Simulation summary

With r2SCAN meta-GGA, we obtain for a neutral O vacancy (V_{O}) (site 5 of 8) in monoclinic Sc2GeO5 (C2/c) (48-atom cell, from the pure elements) an E_f of 4.54 eV.